Simulation summary

crystal & space group & case & functional & result \\
\hline
TaAs4 & C2/c & (110) surface & r2SCAN+rVV10 & electron work function 4.79 eV \\
CuSbTe2 & P3m1 & temperature: 300, bands: hse06, carriers: holes, doping: 19 & AMSET without the carriers' screening of phonons (r2SCAN's bands fitted to HSE06's, with spin-orbit coupling) & polar optical phonon (POP) fraction of intrinsic hole scattering at 300 K 91 %; intrinsic hole–polar-phonon scattering rate at 300 K 42.2 per ps; hole conductivity σ_p from AMSET (10¹⁹ holes/cm³, 300 K) 215 S/cm; S (AMSET, p = 10¹⁹ cm⁻³, T = 300 K) 281 uV/K \\
SeSn & P41212 & - & r2SCAN+rVV10 & net magnetization 0.00 μB/atom \\
C3CaMo2 & P63/mmc & - & DFT (PBEsol) & cell volume per atom 11.4 Å³ per atom \\